Calculated properties

We ran OFR2 on FePd2Se2 (Ibam, orthorhombic) and found that its maximum on-site magnetic moment is 1.50 μB, its μ_0M_s is 0.00 T, its absolute DOS spin polarization at EF is 0.00 % and its FM stabilisation energy against the most favourable competing order is -27 meV per magnetic atom.

When Hg3Sb2Se3 (R3m, rhombohedral) is calculated with r2SCAN+D4, the magnetic moment per atom is 0.00 μB/atom.

When FeNi3 (I4/mmm, tetragonal) is calculated with DFT (r2SCAN), the maximum on-site magnetic moment is 3.11 μB, the μ_0M_s is 1.37 T, the absolute DOS spin polarization at EF is 72 % and the FM stabilisation energy against the most favourable competing order is 86 meV per magnetic atom. In the lab, FeNi3 (Pm-3m) shows an ordered moment of 3 μB (for Fe, ordered alloy, approximate value, neutron scattering). In the lab, FeNi3 (Pm-3m) shows a saturation magnetisation of 1.21 T (aged for maximum atomic ordering, approximate value).

When β-CuNb2O6 is calculated with the RPA on the spins' coupling (on r2SCAN+U's orbitals) (remark: too small to rank the orders), the RPA energy difference ΔE = E(AFM) − E(FM) is -2 meV per magnetic atom.

When BeMnAl2O6 (Pna21, orthorhombic) is calculated with hybrid DFT (HSE06), the volume per atom is 8.4 A^3/atom.

We ran r2SCAN+rVV10 on Cu3Ga2Sb3 (P3, trigonal) and found that its volume per atom is 21.8 A^3/atom.

When NiAuO2(NO3) (Cmme, orthorhombic) is calculated with r2SCAN+rVV10, the maximum on-site magnetic moment is 1.56 μB, the μ_0M_s is 0.00 T and the FM stabilisation energy against the most favourable competing order is -37 meV per magnetic atom.

We ran r2SCAN+rVV10 on ScRuTe3 (P21/m, monoclinic) (no spin) and found that its volume per atom is 26.1 A^3/atom.